{"compound": "NaAgSb2", "space_group": "P2_12_12_1, #19", "method": "DFT-HSE06", "E_f [eV per atom]": -0.23}